Calculated properties

Within r2SCAN+U, AgNiF4 in P2/c (remark: the magnetic order is undecided) is found to have a largest atomic magnetic moment of 1.70 μB, a saturation magnetic polarisation Js of 0.00 T and an E(lowest non-FM order) − E(FM) of 0.0 meV per magnetic atom.